Calculated properties

We ran BLYP on the (0001) surface plane of MoPd2 (R-3m) (13.5 Å slab) and found that its workfunction is 3.92 eV.